Br$_{4}$InNa$_{2}$Tl [P2/m], uniaxial strain ∥ [100]: +1.5% / N12-SX / calculated lowest direct bandgap 3.511 eV